Crystal & Symmetry & System & Method & Electron affinity χ [eV] \\
\hline
Zn5Se2Te3 & Imm2 & (100) surface plane, 8.3 Å film & PBEsol & 3.54 \\
Li2O & Pnma & (001) surface, 14.6 Å film & r2SCAN & 0.86 \\
SnSc2MgO6 & - & (10-10) film, about 9 Å thick (on the ordered crystal's own axes), with Ga for the outermost Sc & HSE06 & 4.58 \\
TiInAgS3 & - & (010) film, about 8 Å thick (on the ordered crystal's own axes), with Li for the outermost In & r2SCAN & 4.29 \\